First-principles data

Q: What does r2SCAN give for Al5Ni2Co2Rh (space group P4/mmm, no. 123)?
A: The average volume per atom is 11.9 Å3/atom.

Q: What does WC give for Cu2Au7 (space group P-31m, no. 162)?
A: The D(E) averaged from about 0.4 eV below to about 0.4 eV above EF is 0.243 states/eV per atom.

Task: estimate the HSE12 result for Pt2HfS3Se3 (space group P3m1, no. 156).
Answer: calculated largest Eg near the Fermi energy 1.018 eV and calculated electronic gap between occupied and empty levels 1.018 eV

Task: estimate the rev-vdW-DF2 result for Cu4TiMg (space group F-43m, no. 216).
Answer: D(E) averaged from about 0.4 eV below to about 0.4 eV above EF 0.707 states/eV per atom

Task: estimate the BEEF-vdW result for the (10-11) surface of KBS2 (space group R-3c) (10.7 Å film).
Answer: ionization energy 5.40 eV

Q: What does PBEsol give for Ge substituting for C (site 3 of 8) in WSiC2 (space group R3m) (3.12% Ge) (remark: doubtful: the cells may differ in a second way, such as a distortion that only some of them made, so their differences needn't come from the stated change)?
A: The D(E) averaged from about 0.4 eV below to about 0.4 eV above EF is 0.284 states/eV per atom.

Q: What does r2SCAN give for Cd substituting for Au in Nb3Au (space group P4/mmm) (1 in 8)?
A: The a-axis lattice constant is 3.384 Å, the lattice constant c is 6.253 Å, the ⟨d⟩ from the doped site to its 14 NNs is 3.073 Å and the per-atom volume change ΔV/V0 is 0.457 %.

Task: estimate the mBEEF result for IrLa3 (space group Pnma, no. 62).
Answer: D(E) averaged from about 0.4 eV below to about 0.4 eV above EF 1.133 states/eV per atom